DFT results

| Formula | Symmetry | Case | Theory | Result |
|---|---|---|---|---|
| WMo<sub>2</sub>Si<sub>6</sub> | C222 | - | PET-OMAD-S (machine-learned potential) | volume 13 Å³ per atom |
| ScIn2Cu3O6 | C2/m | (010) surface, 14.8 Å film | DFT (PBEsol) | electron affinity 3.7 eV |